Q: What does PBEsol ΔSCF on r2SCAN+rVV10 geometries give for a Si atom (in C3H7Cl2Si; bonded to C and 2 Cl, and to O of the surface) of reacted Si(nPr)Cl3 (split into C3H7Cl2Si (on O) and Cl (on Si)) on dehydrated amorphous SiO2 surface exposing strained silicon atoms and bearing 1.4 free OH groups per square nanometer (areal coverage of 0.69 per square nanometer) (remark: not checked against measurements; one small patch, and a learned potential made the glass; the surface is metastable, as it has a lower form; other products may be lower)?
A: The core-level Si 2p3/2 binding-energy shift (relative to Si bonded to C and 3 Cl in gaseous Si(nPr)Cl3) is -0.59 eV.